First-principles data

We ran r2SCAN on NiCu4Si2S7 (P1) and found that its average Cu Bader charge is 0.55 e, its average Ni Bader charge is 0.76 e, its average Si Bader charge is 2.60 e and its average S Bader charge is -1.17 e.